DFT results

1. stibnite-type BiSbSe3, H_i: HSE06 charge-state transition level (+/-) referenced to the VBM 1.20 eV, charge-state transition level (+/-) under the CBM 0.14 eV